DFT results

Fe7Ni3 in C2/m
functional: r²SCAN
modulus of elasticity in shear: 69 GPa
Young's modulus (Y): 183 GPa

monoclinic MoTaCa₂O₆ in P2₁/m
functional: r²SCAN
modulus of elasticity in shear: 87 GPa
Young's modulus (Y): 223 GPa

monoclinic gadolinium pyrosilicate in P2₁/c
functional: r²SCAN
modulus of elasticity in shear: 54 GPa
Young's modulus (Y): 139 GPa

tetragonal RuBa₂O₅ in I4mm
functional: r²SCAN
modulus of elasticity in shear: 22 GPa
Young's modulus (Y): 59 GPa

CuBe2GaSe4 in I-42m
functional: r²SCAN+rVV10
modulus of elasticity in shear: 42 GPa
Young's modulus (Y): 107 GPa

tetragonal ReTa₂B₂ in P4/mbm
functional: r²SCAN
modulus of elasticity in shear: 219 GPa
Young's modulus (Y): 534 GPa

tetragonal Ruddlesden–Popper La4310
functional: r²SCAN
modulus of elasticity in shear: 94 GPa
Young's modulus (Y): 241 GPa

Y3CuGeSe7 in P63
functional: r²SCAN+rVV10
modulus of elasticity in shear: 29 GPa
Young's modulus (Y): 76 GPa

Aurivillius-phase strontium bismuth tantalate in Cmc2₁
functional: r²SCAN
modulus of elasticity in shear: 69 GPa
Young's modulus (Y): 163 GPa

monoclinic BaSb₃ in C2/m
functional: r²SCAN
modulus of elasticity in shear: 19 GPa
Young's modulus (Y): 46 GPa

orthorhombic Zn₄CdSe₄S in Imm2
functional: r²SCAN
modulus of elasticity in shear: 27 GPa
Young's modulus (Y): 71 GPa

triclinic VS₂I₂ in P1̄
functional: r²SCAN+rVV10
modulus of elasticity in shear: 10 GPa
Young's modulus (Y): 26 GPa

hexagonal Pb₃CuHf₅ in P6₃/mcm
functional: r²SCAN
modulus of elasticity in shear: 64 GPa
Young's modulus (Y): 162 GPa

monoclinic La₄GeAsTe₂ in P2/m
functional: r²SCAN
modulus of elasticity in shear: 35 GPa
Young's modulus (Y): 88 GPa

tetragonal RuNb₂B₂ in P4/mnc
functional: GGA-PBEsol
modulus of elasticity in shear: 160 GPa
Young's modulus (Y): 404 GPa

tetragonal BiGa₂Sb in I4̄2d
functional: GGA-PBEsol
modulus of elasticity in shear: 26 GPa
Young's modulus (Y): 65 GPa

Ho3Cd8 in R-3m
functional: r²SCAN
modulus of elasticity in shear: 32 GPa
Young's modulus (Y): 83 GPa

rhombohedral Cu₂Pt₇Ac₃ in R3̄m
functional: r²SCAN
modulus of elasticity in shear: 53 GPa
Young's modulus (Y): 142 GPa

orthorhombic CoVNb in Amm2
functional: r²SCAN
modulus of elasticity in shear: 72 GPa
Young's modulus (Y): 193 GPa

Ir2AuBe3 in P4/mmm
functional: r²SCAN
modulus of elasticity in shear: 99 GPa
Young's modulus (Y): 256 GPa

orthorhombic AuCs₃Ge₄ in Pmmn
functional: r²SCAN
modulus of elasticity in shear: 9 GPa
Young's modulus (Y): 24 GPa

orthorhombic NiCuS₂ in Cmc2₁
functional: r²SCAN+rVV10
modulus of elasticity in shear: 19 GPa
Young's modulus (Y): 53 GPa

tetragonal In₃MgBa in I4̄m2
functional: r²SCAN
modulus of elasticity in shear: 28 GPa
Young's modulus (Y): 68 GPa

tetragonal PbBaCl₂F₂ in P4mm
functional: r²SCAN+rVV10
modulus of elasticity in shear: 21 GPa
Young's modulus (Y): 56 GPa

W2Mo3Si3 in Ibam
functional: r²SCAN
modulus of elasticity in shear: 135 GPa
Young's modulus (Y): 346 GPa

hexagonal V₃Ti₃Si₂B in P6̄2m
functional: r²SCAN
modulus of elasticity in shear: 107 GPa
Young's modulus (Y): 263 GPa

CaNdAlO4 in I4mm
functional: r²SCAN+U
modulus of elasticity in shear: 103 GPa
Young's modulus (Y): 258 GPa

monoclinic As₂TeSe₂ in C2/m
functional: r²SCAN+rVV10
modulus of elasticity in shear: 18 GPa
Young's modulus (Y): 45 GPa

MgNi3Si2 in Imma
functional: r²SCAN
modulus of elasticity in shear: 73 GPa
Young's modulus (Y): 190 GPa

orthorhombic MgSr₂As₂ in Ibam
functional: r²SCAN+rVV10
modulus of elasticity in shear: 23 GPa
Young's modulus (Y): 60 GPa

hexagonal W₄Hf₉Se in P6₃/mmc
functional: r²SCAN
modulus of elasticity in shear: 64 GPa
Young's modulus (Y): 167 GPa

orthorhombic Au₃Sc in Pmmn
functional: r²SCAN
modulus of elasticity in shear: 41 GPa
Young's modulus (Y): 112 GPa